Simulation summary

fluorite-type SiO2 [Fm-3m] by GW (G₀W₀@PBE) -> theoretical band gap 3.28 eV; vs measured: SiO2 (quartz, P3121): band gap 9.0 eV (approximate)